{"formula": "yttrium titanium silicide (YTiSi)", "sg": "P4/nmm", "xc": "GGA-PBEsol", "density of states within about 0.4 eV of the Fermi level [states/eV per atom]": 1.076}
{"formula": "cubic gallium arsenide", "case": "substitutional germanium on the arsenic site (Ge_As), 1/16 substitution", "xc": "GGA-PBE", "remark": "doubtful", "substitution energy [eV]": 1.07}
{"formula": "RhCo intermetallic", "sg": "R-3m", "xc": "GGA-PBE", "volume [Å³ per atom]": 12.9}
{"formula": "MgSeO4 (magnesium selenate)", "sg": "Cmcm", "case": "substitutional niobium on the selenium site (Nb_Se), 1/6 substitution", "xc": "AM05", "net spin moment of the cell [μB]": 1, "largest spin moment on one atom [μB]": 0.283}
{"formula": "CdGeI6", "sg": "P312", "case": "two-dimensional crystal, 2L", "xc": "PBE+D3", "ionization potential [eV]": 6.00}
{"formula": "GeMg2Se3", "sg": "P-3m1", "case": "(11-20) surface, 7.9 Å film", "xc": "GGA-PBE", "ionization potential [eV]": 4.87}
{"formula": "ordered In0.375Ga0.625Se", "case": "two-dimensional crystal", "xc": "PET-OMat-S+D3(BJ) (machine-learned potential)", "energy of formation [eV per atom]": -0.46}
{"formula": "ScAlO3 (scandium aluminate)", "sg": "R3c", "case": "(11-20) slab, 10.1 Å slab", "xc": "GGA-PBE", "electron affinity [eV]": 2.73}
{"formula": "diamond cubic silicon", "sg": "Fd-3m", "xc": "AM05", "highest zone-centre vibration of the computed cell [cm⁻¹]": 517.4}
{"formula": "ordered W0.5Mo0.5", "sg": "Cmme", "xc": "GGA-PBEsol", "volume [Å³ per atom]": 15.5}
{"formula": "GeSiC2", "sg": "R3m", "xc": "GGA-PBEsol", "volume [Å³ per atom]": 11.2}
{"formula": "γ-InSe", "sg": "R3m", "xc": "PBE+D3(BJ)", "volume [Å³ per atom]": 29.3}
{"formula": "(10-10)-oriented C14 Laves phase CaLi2 surface", "sg": "P6_3/mmc", "case": "10.6 Å slab", "xc": "GGA-PBEsol", "density of states within about 0.2 eV of the Fermi level [states/eV per atom]": 0.768}
{"formula": "In3Ga2P3As2", "sg": "R3m", "case": "(11-20) surface, 8.2 Å film", "xc": "PBE+D3(BJ)", "remark": "doubtful: it includes the strain energy of another functional's geometry", "surface energy [J/m²]": 0.73}
{"formula": "theta-Al2Cu", "sg": "I4/mcm", "case": "(101) surface, 9.5 Å film", "xc": "PET-OMat-S (machine-learned potential)", "surface energy [J/m²]": 1.06}
{"formula": "ZrNi5 intermetallic", "sg": "F-43m", "case": "substitutional cobalt on the nickel site (Co_Ni) (16-fold site), 1/20 substitution", "xc": "r²SCAN", "remark": "doubtful: it includes the strain energy of another functional's geometry", "substitution energy [eV]": -0.12}
{"formula": "Cu7Zn intermetallic", "sg": "P2/m", "case": "substitutional cadmium on the copper site (Cd_Cu) (site 1 of 5), 1/28 substitution", "xc": "GGA-PBEsol", "density of states within about 0.4 eV of the Fermi level [states/eV per atom]": 0.303}
{"formula": "(0001)-oriented hexagonal close-packed lithium surface", "case": "10.0 Å slab", "xc": "revPBE", "remark": "doubtful: it includes the strain energy of another functional's geometry", "surface energy [J/m²]": 0.50}
{"formula": "barium lanthanum aluminum silicide (BaLaAl2Si2)", "sg": "P6/mmm", "case": "neutral barium antisite on the lanthanum site (Ba_La), 36-atom simulation cell, with respect to the elemental phases", "xc": "PW91", "remark": "doubtful: it includes the strain energy of another functional's geometry", "defect formation energy [eV]": 1.01}
{"formula": "1T-hafnium diselenide", "sg": "P-3m1", "case": "two-dimensional crystal, 4L", "observed": "HfSe2 (P-3m1): band gap 1.13 eV (n-type)", "xc": "HSE06@PBE", "calculated band gap [eV]": 1.13}
{"formula": "hafnium zirconium nitride (HfZr2N3)", "sg": "P-3m1", "case": "neutral nitrogen self-interstitial (N_i), 24-atom simulation cell, with respect to the elemental phases", "xc": "PET-OMat-S (machine-learned potential)", "defect formation energy [eV]": 2.95}
{"formula": "LaZnPO", "sg": "P4/nmm", "case": "under -2.4% of biaxial strain in the (001) plane (on the ordered crystal's own axes)", "observed": "unstrained LaZnPO (P4/nmm): band gap 1.5 eV (approximate)", "xc": "LAK", "calculated widest gap near the Fermi level [eV]": 1.436, "calculated gap between filled and empty levels [eV]": 1.436}
{"formula": "In5GaSe3Te2S", "case": "two-dimensional crystal", "xc": "GGA-PBEsol", "remark": "doubtful", "ionization potential [eV]": 5.67}
{"formula": "In4GaP5", "sg": "Imm2", "xc": "PET-OMat-S (machine-learned potential)", "shear modulus (Hill average) [GPa]": 33.58, "Young's modulus (Hill average) [GPa]": 85.13, "Poisson's ratio (Hill average)": 0.268, "Vickers hardness (empirical estimate) [GPa]": 5.070, "longitudinal speed of sound in a polycrystal [km/s]": 4.850, "transverse speed of sound in a polycrystal [km/s]": 2.732}
{"formula": "zinc indium aluminum oxide (Zn3InAlO6)", "sg": "R3m", "case": "substitutional gallium on the zinc site (Ga_Zn) (site 1 of 3), 1/12 substitution", "xc": "GGA-PBE", "remark": "doubtful: it includes the strain energy of another functional's geometry", "substitution energy [eV]": -0.25}
{"formula": "CdSnAs2 (cadmium tin arsenide)", "sg": "R-3m", "case": "neutral arsenic antisite on the tin site (As_Sn), simulation box of 28 atoms", "xc": "r²SCAN", "density of states within about 0.4 eV of the Fermi level [states/eV per atom]": 0.494}
{"formula": "wurtzite aluminum nitride", "sg": "P6_3mc", "observed": "a = 3.112 Å (wurtzite, 300 K)", "xc": "GGA-PBE", "lattice constant a [Å]": 3.129, "lattice constant c [Å]": 5.017}
{"formula": "(110)-oriented ordered Mg0.6Zn0.4O surface", "sg": "I4/mmm", "case": "6.4 Å slab", "xc": "GGA-PBE", "electron affinity [eV]": 2.95}
{"formula": "ordered TaS0.5Se1.5", "sg": "P3m1", "case": "substitutional iodine on the selenium site (I_Se) (site 3 of 3), 1/12 substitution", "xc": "LDA", "remark": "doubtful: it includes the strain energy of another functional's geometry", "substitution energy [eV]": -0.22}
{"formula": "ordered Hf0.5Zr0.5C", "sg": "R-3m", "case": "substitutional chlorine on the carbon site (Cl_C), 1/32 substitution", "xc": "GGA-PBEsol", "remark": "doubtful", "substitution energy [eV]": 0.34}
{"formula": "orthorhombic barium disilicide", "case": "neutral barium vacancy (V_Ba) (9-fold site), simulation box of 24 atoms", "xc": "WC", "calculated gap between filled and empty levels [eV]": 0.000}
{"formula": "K3B2Ta3O12", "sg": "P-62m", "case": "Si substituting for B, 1 in 4", "xc": "GGA-PBEsol", "lattice constant a [Å]": 8.903, "lattice constant c [Å]": 3.901, "mean distance from the doped site to its 3 nearest neighbours [Å]": 1.564, "change in volume per atom [%]": 2.112}